formula  symmetry  system  method  result
WV2IrO8  Imm2  (100) surface, 9.8 Å film  HISS  net spin moment 0.19 μB/atom
SnTeS₄  P2/m, #10  -  rVV10  mean atomic volume 24.4 A^3/atom
PtRu₂Nb  P4/mmm, #123  Mo substitutional on Nb (Mo_Nb), substitution level 1/8  r²SCAN+rVV10  electronic DOS in a window of about ±0.4 eV centered on the Fermi energy 0.691 states/eV per atom
Cd₈S₆SeTe  R3m, #160  -  SG4  calculated energy gap between occupied and unoccupied states 0.000 eV
Al₃Ni  Pnma, #62  Cd substitutional on Al (Cd_Al) (3-fold site), substitution level 1/24  mBEEF  electronic DOS in a window of about ±0.4 eV centered on the Fermi energy 0.292 states/eV per atom
NiMnSe₃  R3̄, #148  -  DFT (PBEsol)  electronic DOS in a window of about ±0.2 eV centered on the Fermi energy 0.653 states/eV per atom; spin polarization P close to the Fermi level -3.79 %; largest on-site spin moment 2.662 μB
LaPdSiGe  Amm2  -  r2SCAN meta-GGA  electronic DOS in a window of about ±0.4 eV centered on the Fermi energy 0.388 states/eV per atom; enthalpy of mixing ΔH_mix from the Cmcm end members LaPdGe₂ and LaPdSi₂ 9.436 meV atom⁻¹
TiInTlF₆  Cm, #8  -  r2SCAN meta-GGA  ΔH_f -2.94 eV per atom